Calculated properties

- Li2SSeSiTe2Zn (space group P1, no. 1): WC energy of mixing from Li2ZnSiSe2Te2 and Li2ZnSiS2Te2 in the C2 structure 1.301 meV/atom